harmonic phonons (r²SCAN, with PBEsol's Born charges) run on GdScS3 (space group Pnma, orthorhombic) finished: minimum optical phonon frequency at q = 0 (r2SCAN, imaginary given as negative) = 33 1/cm, r2SCAN frequency of the highest-lying Γ phonon before the LO-TO correction = 358 1/cm, minimum r2SCAN phonon frequency at cell-doubling zone-boundary points (negative if imaginary) = 37 1/cm, largest imaginary phonon frequency (r2SCAN, given as negative, 0 if none) = 0 1/cm, phonon cutoff frequency from r2SCAN = 381 1/cm, avg. phonon freq. (DFT, r2SCAN) = 201 1/cm
r²SCAN, harmonic run on Sc3TaN4 (space group Cmmm, orthorhombic) finished: minimum optical phonon frequency at q = 0 (r2SCAN, imaginary given as negative) = 163 1/cm, r2SCAN frequency of the highest-lying Γ phonon before the LO-TO correction = 622 1/cm, minimum r2SCAN phonon frequency at cell-doubling zone-boundary points (negative if imaginary) = 106 1/cm, largest imaginary phonon frequency (r2SCAN, given as negative, 0 if none) = 0 1/cm, phonon cutoff frequency from r2SCAN = 624 1/cm, avg. phonon freq. (DFT, r2SCAN) = 378 1/cm
r²SCAN+rVV10, harmonic run on CaCdZn2Se4 (space group I-42m, tetragonal) finished: minimum optical phonon frequency at q = 0 (r2SCAN, imaginary given as negative) = 52 1/cm, r2SCAN frequency of the highest-lying Γ phonon before the LO-TO correction = 254 1/cm, minimum r2SCAN phonon frequency at cell-doubling zone-boundary points (negative if imaginary) = 28 1/cm, largest imaginary phonon frequency (r2SCAN, given as negative, 0 if none) = 0 1/cm, phonon cutoff frequency from r2SCAN = 273 1/cm, avg. phonon freq. (DFT, r2SCAN) = 142 1/cm
r²SCAN, harmonic run on YNiSi3 (space group Cmmm, orthorhombic) finished: minimum optical phonon frequency at q = 0 (r2SCAN, imaginary given as negative) = 73 1/cm, r2SCAN frequency of the highest-lying Γ phonon before the LO-TO correction = 481 1/cm, minimum r2SCAN phonon frequency at cell-doubling zone-boundary points (negative if imaginary) = 62 1/cm, largest imaginary phonon frequency (r2SCAN, given as negative, 0 if none) = 0 1/cm, phonon cutoff frequency from r2SCAN = 481 1/cm, avg. phonon freq. (DFT, r2SCAN) = 251 1/cm
r²SCAN+rVV10, harmonic run on AgPtAsS2 (space group Cmc21) finished: minimum optical phonon frequency at q = 0 (r2SCAN, imaginary given as negative) = 40 1/cm, r2SCAN frequency of the highest-lying Γ phonon before the LO-TO correction = 378 1/cm, minimum r2SCAN phonon frequency at cell-doubling zone-boundary points (negative if imaginary) = 3 1/cm, largest imaginary phonon frequency (r2SCAN, given as negative, 0 if none) = 0 1/cm, phonon cutoff frequency from r2SCAN = 380 1/cm, avg. phonon freq. (DFT, r2SCAN) = 199 1/cm
r²SCAN, harmonic run on potassium triiodide (KI3) (space group Pnma, orthorhombic), element: K finished: minimum optical phonon frequency at q = 0 (r2SCAN, imaginary given as negative) = 28 1/cm, r2SCAN frequency of the highest-lying Γ phonon before the LO-TO correction = 157 1/cm, minimum r2SCAN phonon frequency at cell-doubling zone-boundary points (negative if imaginary) = 13 1/cm, largest imaginary phonon frequency (r2SCAN, given as negative, 0 if none) = 0 1/cm, phonon cutoff frequency from r2SCAN = 166 1/cm, avg. phonon freq. (DFT, r2SCAN) = 66 1/cm
r²SCAN, harmonic run on Ti8C2N3 (space group R-3m, rhombohedral), element: Ti finished: minimum optical phonon frequency at q = 0 (r2SCAN, imaginary given as negative) = 218 1/cm, r2SCAN frequency of the highest-lying Γ phonon before the LO-TO correction = 710 1/cm, minimum r2SCAN phonon frequency at cell-doubling zone-boundary points (negative if imaginary) = 87 1/cm, largest imaginary phonon frequency (r2SCAN, given as negative, 0 if none) = 0 1/cm, phonon cutoff frequency from r2SCAN = 710 1/cm, avg. phonon freq. (DFT, r2SCAN) = 387 1/cm
r²SCAN, harmonic run on Ag3GeO4 (space group P-1, triclinic), element: Ag finished: minimum optical phonon frequency at q = 0 (r2SCAN, imaginary given as negative) = 39 1/cm, r2SCAN frequency of the highest-lying Γ phonon before the LO-TO correction = 789 1/cm, minimum r2SCAN phonon frequency at cell-doubling zone-boundary points (negative if imaginary) = 24 1/cm, largest imaginary phonon frequency (r2SCAN, given as negative, 0 if none) = 0 1/cm, phonon cutoff frequency from r2SCAN = 805 1/cm, avg. phonon freq. (DFT, r2SCAN) = 293 1/cm